Calculated properties

Q: What does DFT-r2SCAN give for As4Au2Ba3Cd2 (space group P-3m1) (at the lattice parameters of Ba3Au2Zn2As4)?
A: The lowest zone-center optical phonon frequency (negative if imaginary) is 34.54 cm-1.

Q: What does PBEsol+D3(BJ) give for BeCd2SeTe2 (space group Imm2)?
A: The calculated band-gap energy is 0.87 eV.

Q: What does rMS-RPBEl give for AsTiZr (space group I4/mmm) (5 GPa)?
A: The calculated band-gap energy is 0.00 eV.

Q: What does PBEsol+U give for AgCs5O2Te (space group P4/mmm) (remark: doubtful)?
A: The hole effective mass mh* harmonically averaged over directions is 1.567 m_0.

Q: What does DFT-HSE06 give for PdPt3Zn4 (space group P4/mmm) (at the lattice parameters of PdAu3Zn4)?
A: The calculated band-gap energy is 0.00 eV.

Q: What does DFT-HSE06 give for Al3AsGaN2P (space group Cm)?
A: The formation energy is -0.59 eV/atom.

Q: What does DFT-PBEsol give for Sc2VMoGa2 (space group P-4m2) (remark: without LO-TO splitting)?
A: The highest Γ-point phonon frequency is 268 cm-1.

Task: estimate the PET-MAD-S 1.6+D3(BJ) (machine-learned potential) result for Au2In2SSe3 (space group Pm).
Answer: incompressibility 23 GPa

Q: What does MACE-MPA-0 (machine-learned potential) give for F4Ga2V (space group I4/mmm)?
A: The lowest zone-center optical phonon frequency (negative if imaginary) is 30.20 cm-1.

Task: estimate the PET-OMat-S (machine-learned potential) result for CuNi2W (space group I-4m2).
Answer: lowest zone-center optical phonon frequency (negative if imaginary) 163.1 cm-1

Q: What does PET-OMat-S (machine-learned potential) give for AgRh4Ti5 (space group P4/mmm)?
A: The volume is 15.5 Å^3/atom.

Q: What does SevenNet-l3i5 (machine-learned potential) give for lutetium stannate (Lu2Sn2O7) (space group C2/m)?
A: The incompressibility is 113 GPa.

Q: What does SevenNet-l3i5 (machine-learned potential) give for CdO4Sc2 (space group P-42m)?
A: The lowest zone-center optical phonon frequency (negative if imaginary) is 106.1 cm-1.

Q: What does DFT-r2SCAN give for Ba3Lu4O9 (space group R3) (under biaxial strain of -2.4% in the (10-10) plane) (remark: doubtful: two programs disagree under PBEsol)?
A: The energy difference ΔE with respect to the unstrained lattice is 13.73 meV/atom.

Q: What does vdW-DF-cx give for MoSi2Ta2Zr (space group Fmm2)?
A: The DOS near EF (about ±0.2 eV) is 0.636 states/eV per atom.

Task: estimate the DFT-HSE06 result for Cd2Pb4SSe5 (space group C2/m).
Answer: calculated band-gap energy 0.85 eV

Task: estimate the DFT-HSE06 result for Ag2Ba2F2SeTe (space group P4mm) (under biaxial strain of +3% in the (100) plane) (remark: without LO-TO splitting).
Answer: highest Γ-point phonon frequency 242 cm-1

Q: What does DFT-HSE06 give for Ti4Zn (space group I4/mmm) (remark: doubtful: it relaxed to a cell whose proportions differ from the given one's by over 8%)?
A: The formation energy is -0.06 eV/atom.

Q: What does PBEsol+D3 give for F6NO2P (space group Cmmm) (1.5 GPa) (remark: doubtful: it relaxed to a cell whose proportions differ from the given one's by over 8%; without LO-TO splitting)?
A: The highest Γ-point phonon frequency is 2370 cm-1.

Q: What does WC give for Ca2F2S (space group P-3m1)?
A: The calculated min. direct gap is 3.583 eV.

Q: What does HSE12s give for CuInZr (space group P63mc)?
A: The volume is 19.1 Å^3/atom.

Task: estimate the DFT-r2SCAN result for AsGaIn2P2 (space group Cm).
Answer: formation energy -0.40 eV/atom

Task: estimate the optPBE-vdW result for CoMn2 (space group P-3m1) (remark: doubtful).
Answer: volume 11.8 Å^3/atom

Task: estimate the DFT-PBEsol result for CsCl-type LaZn.
Answer: DOS near EF (about ±0.2 eV) 1.014 states/eV per atom and ⟨vF⟩ 4.252 10⁵ m/s

Q: What does MACE-MPA-0 (machine-learned potential) give for AlGa3NP3 (space group Pm)?
A: The volume is 18.0 Å^3/atom.

Task: estimate the DFT-r2SCAN result for BaSn2Te4Tl2 (space group C2/m) (remark: doubtful).
Answer: me* 0.25 m_0

Q: What does DFT-r2SCAN give for Gd2CN2O2 (space group P-3m1)?
A: The volume is 14.5 Å^3/atom.

Q: What does DFT-PBEsol give for LuInN2 (space group I41/amd)?
A: The lowest zone-center optical phonon frequency (negative if imaginary) is 117.6 cm-1.

Q: What does mBJ give for sodalite-type tetracalcium trialuminate?
A: The calculated band-gap energy is 6.48 eV.

Task: estimate the TM result for AsMgRu (space group P-62m).
Answer: calculated band-gap energy 0.00 eV

Q: What does r2SCAN+D3(BJ) give for In2SnTe (space group I-42d)?
A: The formation energy is -0.21 eV/atom.

Q: What does PET-OMat-S (machine-learned potential) give for tin telluride (SnTe) (space group P63/mmc)?
A: The ω_max(Γ) of the simulation cell is 125.8 cm-1.